Formula; Symmetry; Case; Method; Result
W2AgPt; Pmm2, No. 25; on the lattice of W2IrPt; GGA-PBEsol; "mean distance to the nearest neighbour 2.696 Å; mean distance from the Ag site to its 12 nearest neighbours 2.762 Å"
B2 ScRu; Pm-3m; +1% biaxial strain in the (001) plane, other dimensions held; GGA-PBEsol; "mean distance to the nearest neighbour 2.761 Å; shortest distance from Sc to its first shell of neighbours 2.761 Å; longest distance from Sc to its first shell of neighbours 2.761 Å"